Computed values

When the etch step (*O)3Si(NH2) + HF(g) + H2O(g) → (*O)3SiF + H2O(g) + NH3(g) (HF replacing NH2, with H2O as the proton's relay) on α-cristobalite SiO2(101) slab terminated by 4.9 single Si–OH groups per nm² of surface (supercell cross-section 1.63 nm²) is calculated with rev-vdW-DF2//r2SCAN+rVV10 (remark: r2SCAN+rVV10 missed its lab check on barriers), the activation energy from the adsorbed state is 0.45 eV, the transition-state energy minus the sum of the isolated reactant energies is -0.81 eV, the transition-state energy relative to the adsorbed products is 0.97 eV and the overall energy barrier (largest increase from any state to a subsequent one, including desorption) is 1.26 eV.

When the reaction H* + H* → H2(g) (recombinative desorption) at the two atoms of one dimer (Si-H and Si-H) on otherwise clean Si(001)-2×1, strained by −1.5% in its plane (2.29 nm² cell) is calculated with HSE06-D3(BJ)//r2SCAN+rVV10 (remark: r2SCAN+rVV10 missed its lab check on barriers), the activation energy is 2.43 eV and the barrier for the back reaction of the adsorbed products is 0.52 eV.